Simulation summary

alpha-GaN, Cd_Ga-Ca_Ga associate, charge -1, spin 1/2, about Cs symmetry, nucleus: Ga with 4 N at 1.90 to 1.94 Å, 1.9 Å from the atom with the most spin, mean of 2 alike; DFT-HSE06 (remark: the isotropic part lacks core polarization); ⁶⁹Ga A-tensor eigenvalue of least magnitude: -91.5 MHz; intermediate-magnitude principal value of the ⁶⁹Ga hyperfine tensor: -93.7 MHz; ⁶⁹Ga A-tensor eigenvalue of largest magnitude: -96.1 MHz